Relaxed structures from a DFT study of Bi on As's site at the perfect screw dislocation in GaAs (F-43m)

They can include metastable forms and reference structures, such as a clean host or a free molecule. Learned potentials proposed many of the starting structures, and made any amorphous part.

The defect in the dipole's cell (As287BiGa288), relaxed in r2SCAN:
576
Lattice="21.2493 -19.6576 2.0034 20.655 19.6576 -2.0062 0 0 16.0337" pbc="T T T"
Ga 30.104 10.238 -0.968
As 27.772 9.474 -0.752
Ga 13.841 6.884 -0.677
As 13.845 9.336 -0.747
As 25.464 6.183 -0.558
Ga 16.156 10.175 -0.597
Ga 23.123 10.263 -0.565
As 16.155 12.631 -0.563
Ga 25.428 13.563 -0.591
As 18.511 6.122 -0.504
Ga 20.821 6.965 -0.485
As 20.81 9.42 -0.528
As 23.114 12.719 -0.506
Ga 18.463 13.475 -0.473
Ga 18.54 3.67 -0.36
As 18.441 15.929 -0.327
Ga 20.74 16.785 -0.295
Ga 40.736 0.403 0.024
As 20.666 19.234 -0.031
Ga 5.791 0.483 0.112
As 25.698 -3.656 0.386
Ga 14.122 -2.955 0.381
Ga 29.817 0.694 0.436
As 5.689 2.922 0.385
Ga 36.005 3.641 0.44
Ga 28.016 -2.811 0.469
As 33.706 2.785 0.632
Ga 8.004 3.693 0.62
As 11.853 -3.881 0.693
As 8.01 6.158 0.734
As 30.402 -6.959 0.839
Ga 11.81 -6.296 0.774
Ga 31.284 6.966 0.914
As 10.337 9.392 0.984
As 31.29 9.423 0.987
As 9.458 -6.965 1.121
Ga 10.33 6.933 1.064
Ga 32.722 -6.187 1.212
As 28.93 6.296 1.239
Ga 12.671 10.154 1.215
As 32.709 -3.712 1.305
As 12.728 2.782 1.33
Ga 28.933 3.884 1.34
Ga 26.612 10.288 1.296
As 15.019 6.086 1.373
As 17.326 9.375 1.425
As 24.294 9.457 1.423
As 26.614 12.748 1.365
Ga 14.986 13.443 1.43
Ga 7.041 -2.766 1.527
Ga 15.032 3.629 1.52
As 21.99 6.156 1.527
Ga 17.333 6.92 1.476
Ga 24.3 7.001 1.453
Ga 19.638 10.216 1.476
As 19.627 12.671 1.525
Ga 21.935 13.515 1.523
As 4.739 -3.636 1.585
Ga 35.035 -2.934 1.578
As 26.657 2.911 1.593
As 10.713 -0.568 1.658
As 19.709 2.85 1.681
Ga 22.01 3.701 1.668
As 21.902 15.968 1.68
As 34.935 -0.486 1.934
Ga 12.946 0.367 1.917
Ga 26.559 0.438 1.917
As 17.499 -0.455 2.021
As 24.302 -0.399 1.994
Ga 2.287 0.441 2.003
Ga 19.79 0.403 1.967
Ga 37.248 0.376 2.019
As 6.96 -0.332 2.095
As 20.011 -16.805 2.294
Ga 22.312 -15.951 2.308
As 22.192 -3.693 2.287
Ga 17.57 -2.905 2.273
Ga 24.492 -2.839 2.324
As 22.285 -13.498 2.446
As 19.921 -6.986 2.443
Ga 22.229 -6.145 2.446
As 15.269 -3.752 2.403
As 37.18 2.818 2.392
Ga 4.536 3.731 2.407
Ga 17.636 -12.73 2.494
Ga 24.596 -12.662 2.518
As 17.623 -10.276 2.545
As 24.593 -10.204 2.547
Ga 19.936 -9.44 2.493
Ga 15.28 -6.204 2.539
As 15.322 -13.56 2.596
As 26.909 -6.905 2.604
As 29.262 -3.625 2.609
Ga 10.611 -2.913 2.612
Ga 26.906 -9.362 2.679
As 9.177 3.011 2.722
Ga 12.966 -9.471 2.762
As 12.969 -7.023 2.775
Ga 29.241 -6.1 2.781
Ga 32.485 3.662 2.766
As 32.477 6.122 2.846
Ga 29.978 0.654 2.989
Ga 30.109 10.257 3.045
Ga 9.078 0.607 3.067
As 11.525 6.102 3.137
As 33.929 -7.056 3.208
Ga 8.288 -6.096 3.19
Ga 11.526 3.636 3.23
Ga 31.559 -2.918 3.348
As 30.128 3.058 3.29
Ga 13.845 6.906 3.337
Ga 27.766 7.04 3.294
As 13.838 9.364 3.268
As 27.776 9.489 3.28
As 8.314 -3.626 3.362
Ga 16.155 10.184 3.412
Ga 23.121 10.255 3.444
As 16.15 12.64 3.447
Ga 25.425 13.553 3.41
As 18.504 6.111 3.504
As 25.46 6.195 3.455
Ga 20.815 6.957 3.521
As 20.808 9.413 3.479
As 23.113 12.71 3.5
Ga 18.46 13.481 3.537
As 36.225 -3.759 3.566
Ga 3.546 -2.831 3.648
As 16.219 2.807 3.584
Ga 25.479 3.74 3.576
Ga 38.526 -2.907 3.696
As 23.177 2.892 3.694
Ga 18.529 3.655 3.651
As 18.432 15.936 3.685
Ga 20.732 16.791 3.717
As 27.874 -0.331 3.896
As 38.475 -0.456 3.957
As 3.39 -0.392 3.989
As 20.94 -0.425 4.001
Ga 16.263 0.369 3.966
Ga 23.209 0.443 3.977
Ga 40.763 0.404 4.006
As 20.65 19.239 3.995
As 13.935 -0.484 4.068
Ga 5.657 0.44 4.074
Ga 33.9 0.378 4.058
As 23.483 -16.769 4.288
Ga 18.834 -15.996 4.332
As 18.734 -3.727 4.293
Ga 21.032 -2.873 4.263
As 31.66 -0.563 4.302
Ga 18.76 -6.18 4.441
As 25.687 -3.639 4.391
Ga 14.078 -2.927 4.388
Ga 27.989 -2.769 4.45
As 5.711 2.908 4.395
As 18.804 -13.539 4.477
As 25.762 -13.473 4.529
Ga 21.116 -12.696 4.46
As 21.106 -10.239 4.499
Ga 23.42 -9.399 4.535
As 16.452 -7.019 4.53
As 23.41 -6.942 4.475
Ga 35.991 3.636 4.46
Ga 14.149 -12.752 4.647
Ga 16.458 -9.472 4.567
Ga 25.725 -6.099 4.564
Ga 28.076 -12.656 4.699
As 14.146 -10.302 4.716
As 28.077 -10.203 4.705
As 11.744 -3.66 4.679
As 33.685 2.79 4.657
Ga 7.999 3.832 4.68
As 30.412 -6.971 4.848
Ga 11.758 -6.144 4.775
As 7.989 6.253 4.757
Ga 30.404 -9.427 4.934
Ga 31.277 6.951 4.917
As 10.34 9.408 4.991
As 31.285 9.41 4.991
As 9.449 -6.939 5.139
Ga 10.335 6.95 5.069
Ga 32.764 -6.3 5.193
Ga 12.668 10.174 5.248
As 32.806 -3.881 5.266
As 28.95 6.192 5.251
Ga 26.597 10.303 5.309
As 12.722 2.731 5.369
Ga 28.941 3.733 5.375
As 15.016 6.064 5.379
As 17.326 9.372 5.43
As 24.289 9.454 5.435
As 26.596 12.751 5.381
Ga 14.985 13.442 5.448
Ga 7.061 -2.808 5.501
Ga 15.03 3.602 5.537
As 21.982 6.159 5.537
Ga 17.329 6.913 5.485
Ga 24.292 6.997 5.467
Ga 19.639 10.215 5.483
As 19.632 12.672 5.53
Ga 21.943 13.519 5.529
As 4.747 -3.652 5.585
Ga 35.077 -2.957 5.585
As 26.633 2.93 5.596
Ga 9.042 0.554 5.672
As 19.707 2.85 5.689
Ga 22.009 3.706 5.676
As 21.914 15.975 5.681
As 35.138 -0.506 5.932
Ga 26.708 0.487 5.87
As 17.491 -0.463 5.973
As 6.835 -0.388 6.024
As 24.412 -0.379 5.989
Ga 2.286 0.44 6.05
Ga 19.77 0.401 5.951
Ga 37.382 0.377 6.017
Ga 12.85 0.326 6.132
As 20.013 -16.807 6.299
Ga 22.314 -15.958 6.313
As 22.204 -3.683 6.303
Ga 17.559 -2.91 6.269
Ga 24.506 -2.823 6.34
As 15.26 -3.761 6.384
As 37.198 2.811 6.393
Ga 4.533 3.729 6.39
As 22.289 -13.503 6.453
Ga 17.632 -12.732 6.506
Ga 24.599 -12.663 6.527
Ga 19.937 -9.437 6.505
As 19.926 -6.982 6.456
Ga 15.276 -6.213 6.535
Ga 22.238 -6.139 6.457
As 15.317 -13.564 6.616
As 17.624 -10.276 6.558
As 24.59 -10.209 6.555
As 26.9 -6.93 6.606
As 29.223 -3.656 6.583
Ga 12.96 -9.477 6.737
Ga 26.908 -9.388 6.681
As 12.958 -7.024 6.722
As 9.172 2.867 6.653
Ga 29.22 -6.115 6.778
Ga 10.609 -3.014 6.827
Ga 32.431 3.648 6.795
As 31.641 -0.585 6.895
As 32.457 6.112 6.857
Ga 31.562 -3.014 7.149
As 10.696 -0.59 7.084
As 11.509 6.097 7.138
Ga 30.103 10.24 7.052
Ga 8.266 -6.102 7.213
Ga 11.481 3.636 7.205
As 33.919 -7.032 7.257
As 30.115 2.892 7.337
Ga 13.842 6.88 7.338
Ga 27.764 7.035 7.265
As 13.848 9.332 7.265
As 27.77 9.479 7.271
As 8.271 -3.647 7.404
Ga 16.157 10.175 7.42
Ga 25.427 13.565 7.429
As 18.51 6.123 7.515
As 25.461 6.187 7.461
Ga 20.819 6.966 7.534
As 20.81 9.421 7.491
Ga 23.122 10.264 7.454
As 16.156 12.631 7.455
As 23.113 12.72 7.513
Ga 18.465 13.474 7.543
As 36.223 -3.763 7.597
Ga 3.562 -2.824 7.65
As 16.241 2.813 7.602
Ga 25.478 3.731 7.61
Ga 38.521 -2.91 7.716
As 23.173 2.89 7.7
Ga 18.539 3.671 7.659
As 18.443 15.927 7.69
Ga 20.742 16.784 7.721
Ga 33.803 0.329 7.855
Ga 23.219 0.439 7.948
As 38.465 -0.462 8.009
As 3.493 -0.381 8.003
As 20.926 -0.42 7.994
As 27.765 -0.392 7.95
Ga 16.424 0.378 7.972
Ga 40.743 0.403 8.037
As 20.672 19.233 7.981
As 14.184 -0.506 8.057
Ga 5.795 0.483 8.128
As 23.477 -16.767 8.301
Ga 18.841 -15.989 8.34
As 18.72 -3.722 8.298
Ga 21.021 -2.868 8.267
Ga 29.966 0.573 8.275
Ga 18.75 -6.177 8.448
As 25.693 -3.659 8.401
Ga 14.121 -2.955 8.399
As 5.69 2.922 8.402
As 18.809 -13.537 8.483
As 25.765 -13.473 8.54
Ga 21.119 -12.697 8.465
As 21.107 -10.242 8.507
Ga 23.42 -9.404 8.544
As 16.439 -7.015 8.539
As 23.409 -6.949 8.484
Ga 28.006 -2.812 8.478
Ga 35.978 3.606 8.453
Ga 16.446 -9.471 8.576
Ga 25.723 -6.113 8.57
As 33.668 2.733 8.629
Ga 8.005 3.693 8.637
Ga 14.13 -12.745 8.658
Ga 28.073 -12.634 8.743
As 14.124 -10.282 8.724
As 28.077 -10.185 8.731
As 11.852 -3.881 8.711
As 8.01 6.158 8.75
Ga 11.81 -6.295 8.792
Ga 30.411 -9.418 8.945
As 30.405 -6.954 8.851
Ga 31.283 6.96 8.929
As 10.336 9.393 8.998
As 31.289 9.417 9.004
As 9.458 -6.963 9.14
Ga 10.33 6.934 9.079
Ga 32.718 -6.164 9.201
As 28.937 6.263 9.242
Ga 12.67 10.157 9.22
As 32.713 -3.684 9.277
As 12.727 2.782 9.348
Ga 28.95 3.841 9.326
Ga 26.611 10.29 9.316
As 15.018 6.087 9.391
As 17.324 9.377 9.443
As 24.294 9.458 9.442
As 26.613 12.749 9.385
Ga 14.981 13.447 9.443
Ga 7.041 -2.765 9.546
Ga 15.031 3.63 9.538
As 21.989 6.157 9.546
Ga 17.332 6.921 9.494
Ga 24.299 7.003 9.471
Ga 19.636 10.218 9.495
As 19.625 12.672 9.544
Ga 21.934 13.516 9.542
As 4.739 -3.635 9.604
Ga 35.041 -2.928 9.59
As 26.663 2.906 9.6
As 10.711 -0.568 9.676
As 19.709 2.85 9.7
Ga 22.01 3.702 9.687
As 21.9 15.968 9.698
As 34.921 -0.482 9.901
Ga 12.945 0.368 9.935
Ga 26.609 0.434 9.917
As 17.499 -0.455 10.041
As 24.338 -0.397 10.001
Ga 2.291 0.44 10.018
Ga 19.79 0.403 9.988
Ga 37.239 0.374 10.009
As 6.959 -0.331 10.113
As 20.01 -16.806 10.311
Ga 22.312 -15.952 10.326
As 22.195 -3.693 10.304
Ga 17.569 -2.905 10.292
Ga 24.496 -2.837 10.341
As 15.268 -3.753 10.42
As 37.169 2.813 10.407
Ga 4.536 3.729 10.424
As 22.284 -13.499 10.463
Ga 17.623 -12.745 10.511
Ga 24.595 -12.664 10.535
Ga 19.931 -9.446 10.509
As 19.92 -6.99 10.459
Ga 22.229 -6.146 10.461
As 15.307 -13.585 10.611
As 17.617 -10.286 10.561
As 24.592 -10.206 10.564
As 26.908 -6.911 10.62
Ga 15.279 -6.206 10.557
As 29.264 -3.64 10.61
Ga 10.611 -2.913 10.63
Ga 26.905 -9.366 10.696
As 9.176 3.011 10.739
Ga 12.965 -9.475 10.779
As 12.968 -7.026 10.792
Ga 29.239 -6.107 10.796
Ga 30.029 0.616 10.841
Ga 32.473 3.64 10.772
As 32.475 6.105 10.859
Ga 9.077 0.607 11.085
Ga 30.109 10.252 11.061
As 33.927 -7.054 11.198
Ga 8.287 -6.096 11.209
Ga 11.525 3.638 11.247
As 11.524 6.104 11.153
Ga 31.572 -2.934 11.318
As 30.127 3.007 11.279
Ga 27.776 7.02 11.298
As 13.833 9.372 11.282
As 27.78 9.474 11.291
As 8.314 -3.626 11.381
Ga 13.842 6.912 11.353
Ga 16.152 10.188 11.428
Ga 25.424 13.554 11.428
As 18.503 6.112 11.522
As 25.464 6.191 11.468
Ga 20.814 6.958 11.539
As 20.807 9.413 11.497
Ga 23.119 10.255 11.462
As 16.144 12.644 11.463
As 23.112 12.711 11.518
As 36.22 -3.754 11.583
As 16.218 2.808 11.602
Ga 25.486 3.736 11.583
Ga 18.454 13.484 11.555
Ga 38.524 -2.907 11.709
Ga 3.544 -2.83 11.667
As 23.183 2.889 11.707
Ga 18.528 3.656 11.668
As 18.426 15.939 11.702
Ga 20.727 16.792 11.735
As 27.93 -0.333 11.891
As 38.475 -0.455 11.951
As 3.388 -0.392 12.008
As 20.955 -0.425 12.013
Ga 16.262 0.37 11.983
Ga 23.23 0.439 11.983
Ga 33.921 0.368 12.041
Ga 40.762 0.402 12.012
As 20.641 19.24 12.01
As 31.69 -0.585 12.142
As 13.934 -0.484 12.085
Ga 5.655 0.44 12.093
As 23.483 -16.771 12.305
Ga 18.826 -15.999 12.347
As 18.737 -3.728 12.309
Ga 21.036 -2.873 12.279
As 25.693 -3.642 12.405
Ga 14.077 -2.927 12.405
Ga 27.998 -2.775 12.448
As 5.71 2.907 12.412
As 18.799 -13.543 12.493
As 25.762 -13.476 12.545
Ga 21.112 -12.699 12.475
As 21.103 -10.242 12.515
As 16.452 -7.022 12.546
As 23.408 -6.944 12.49
Ga 18.76 -6.181 12.457
Ga 35.982 3.63 12.481
Ga 16.456 -9.476 12.583
Ga 23.417 -9.402 12.551
Ga 25.723 -6.104 12.578
Ga 14.144 -12.762 12.663
Ga 28.075 -12.659 12.715
As 14.144 -10.31 12.732
As 28.075 -10.208 12.722
As 11.744 -3.661 12.696
As 33.676 2.778 12.67
Ga 7.998 3.831 12.698
Ga 11.758 -6.146 12.792
As 7.988 6.252 12.774
Ga 30.402 -9.431 12.949
As 30.41 -6.977 12.865
Ga 31.281 6.942 12.929
As 10.339 9.408 13.01
As 31.286 9.403 13.006
Ga 10.334 6.951 13.087
As 9.45 -6.942 13.156
Ga 32.771 -6.321 13.192
As 32.814 -3.911 13.25
As 28.957 6.173 13.258
Ga 12.667 10.176 13.266
Ga 26.6 10.296 13.319
As 12.721 2.732 13.385
Ga 28.947 3.709 13.379
As 15.013 6.069 13.395
As 17.323 9.374 13.446
As 26.598 12.746 13.394
Ga 7.06 -2.808 13.519
Ga 17.327 6.914 13.501
Ga 24.295 6.994 13.48
As 24.29 9.451 13.45
Ga 19.637 10.216 13.5
As 19.629 12.674 13.546
Ga 14.979 13.442 13.467
Ga 21.94 13.52 13.545
As 4.745 -3.652 13.603
Ga 35.073 -2.949 13.607
As 26.636 2.927 13.607
Ga 15.029 3.605 13.553
As 21.985 6.157 13.552
Ga 9.041 0.555 13.69
As 19.71 2.85 13.703
Ga 22.013 3.704 13.689
As 21.912 15.976 13.698
As 35.157 -0.492 13.941
Ga 26.734 0.487 13.862
As 17.495 -0.463 13.986
As 6.833 -0.388 14.043
As 24.432 -0.381 13.997
Ga 19.776 0.4 13.962
Ga 37.399 0.376 14.017
Ga 12.85 0.327 14.149
Ga 2.28 0.44 14.067
As 20.009 -16.809 14.313
Ga 22.31 -15.961 14.327
As 22.21 -3.683 14.319
Ga 17.56 -2.91 14.285
As 15.261 -3.761 14.4
Ga 24.513 -2.824 14.355
As 37.201 2.812 14.41
Ga 4.531 3.728 14.406
As 22.284 -13.508 14.468
Ga 17.629 -12.734 14.523
Ga 24.594 -12.67 14.543
Ga 19.936 -9.438 14.521
As 19.927 -6.982 14.472
Ga 22.238 -6.139 14.474
As 15.314 -13.569 14.633
As 17.622 -10.277 14.575
As 24.581 -10.219 14.571
As 26.879 -6.954 14.623
Ga 15.276 -6.214 14.551
As 29.195 -3.706 14.603
Ga 26.898 -9.405 14.698
As 12.958 -7.026 14.738
As 9.171 2.867 14.671
Ga 12.959 -9.48 14.752
Ga 29.195 -6.153 14.796
Ga 10.609 -3.015 14.843
Ga 32.436 3.643 14.825
Bi 31.585 -0.573 14.945
As 32.457 6.11 14.876
As 10.696 -0.59 15.1
Ga 8.266 -6.104 15.228
Ga 31.555 -3.207 15.175
Ga 11.48 3.636 15.222
As 11.509 6.098 15.156
As 33.913 -7.03 15.278
Ga 27.768 7.028 15.273
As 8.271 -3.648 15.42
As 30.096 2.942 15.393
As 36.217 -3.761 15.616
As 16.242 2.814 15.617
Ga 25.482 3.728 15.626
Ga 38.516 -2.905 15.735
Ga 3.56 -2.823 15.667
As 23.175 2.889 15.715
Ga 33.925 0.397 15.929
As 38.456 -0.458 16.031
As 3.488 -0.38 16.021
As 20.928 -0.42 16.005
As 27.713 -0.389 15.994
Ga 16.426 0.378 15.985
Ga 23.223 0.438 15.955
As 14.186 -0.506 16.072
As 23.474 -16.768 16.317
As 18.722 -3.721 16.314
Ga 21.023 -2.869 16.281
Ga 18.841 -15.987 16.355
As 18.811 -13.535 16.5
Ga 21.12 -12.696 16.481
As 21.107 -10.241 16.524
As 23.408 -6.948 16.502
Ga 18.751 -6.176 16.464
As 25.763 -13.475 16.557
Ga 16.446 -9.47 16.592
Ga 23.42 -9.403 16.561
As 16.439 -7.013 16.555
Ga 25.721 -6.112 16.588
Ga 14.13 -12.743 16.675
As 14.124 -10.28 16.74
As 28.074 -10.189 16.749
Ga 28.071 -12.637 16.761
Ga 30.408 -9.421 16.966
